Calculated properties

| Crystal | Case | Functional | Remark | Molecular adsorption energy (negative if bound) [eV] |
|---|---|---|---|---|
| amorphous Si3N4 with 4.3 NH2 and 4.3 NH per nm² | RuO4 adsorbed on a full inhibitor layer of 1,2,4-triazole (bound by triazole + NH2* → C2H2N3* + NH3; 3.4 per nm²), less one molecule per cell,, 1.16 nm² cell | rev-vdW-DF2//r2SCAN+rVV10 | not checked against measurements; one patch of a glass that a learned potential made; the slab has a lower form | -0.52 |
| dehydrated amorphous SiO$_{2}$ with 1.4 free OH groups per nm² and strained, exposed Si atoms | aniline adsorbed, 1.45 nm² cell | r2SCAN+rVV10 | not checked against measurements; one patch of a glass that a learned potential made; the slab has a lower form | -1.78 |
| bare TiN(100) | tricarbonyl(cycloheptatriene)molybdenum adsorbed on a full inhibitor layer of butanal (bound by butanal → C4H7O* + ½ H2; 5.6 per nm²), less one molecule per cell,, 1.78 nm² cell | rev-vdW-DF2//r2SCAN+rVV10 | not checked against measurements; its electronic state is in doubt | -0.48 |
| clean tungsten (110) surface | Mo(CO)6 adsorbed on a full inhibitor layer of iodoethane (bound by EtI → C2H4* + I* + ½ H2; 2.7 per nm²), less one molecule per cell,, 1.48 nm² cell | r2SCAN+rVV10 | not checked against measurements; the reference layer relaxed to a lower form | -0.65 |
| bare Mo(110) | Mo(CO)6 adsorbed on a full inhibitor layer of aniline (bound by aniline → C6H6N* + ½ H2; 2.6 per nm²), less one molecule per cell,, 1.54 nm² cell | r2SCAN+rVV10 | not checked against measurements | -0.65 |
| monoclinic HfO$_{2}$(001) (aminated, bridging NH$_{2}$: 3.8 nm⁻², bridging OH: 3.8 nm⁻²) | (dimethylamino)trimethylsilane adsorbed, 1.06 nm² cell | r2SCAN+rVV10 | not checked against measurements; the slab has a lower form | -0.72 |
| clean ruthenium (0001) surface | bis(2,4-dimethylpentadienyl)ruthenium adsorbed on a full inhibitor layer of (dimethylamino)trimethylsilane (bound by SiMe3(NMe2) → SiC5H14N* + ½ H2; 1.9 per nm²), less one molecule per cell,, 1.57 nm² cell | rev-vdW-DF2//r2SCAN+rVV10 | not checked against measurements; the inhibitors move aside, over an unknown barrier | -1.58 |
| OH-terminated amorphous TiO$_{2}$ (4.1 OH nm⁻²) | dimethylbis(methylcyclopentadienyl)hafnium adsorbed, 1.46 nm² cell | optB88-vdW//r2SCAN+rVV10 | not checked against measurements; one patch of a glass that a learned potential made | -1.44 |